Calculated properties

When the GaAlSeS2 (0001) surface (P-3m1) is calculated with band alignment in G0W0 (on r2SCAN's bands) (remark: about 2.2 eV less on a face of like energy), the ionisation energy by G0W0 at the most stable face is 8.51 eV and the electron affinity by G0W0 is 5.18 eV.
When the Ra2PO2N2H (001) surface (Pnma) is calculated with band alignment in G0W0 (on r2SCAN's bands), the ionisation energy by G0W0 at the most stable face is 4.03 eV and the electron affinity by G0W0 is -1.03 eV.
When the (001) surface of Cd7(BF4)2S6 (P-4) is calculated with band alignment in G0W0 (on r2SCAN's bands) (remark: the crystal distorts in a learned potential), the ionisation energy by G0W0 at the most stable face is 10.97 eV and the electron affinity by G0W0 is 8.14 eV.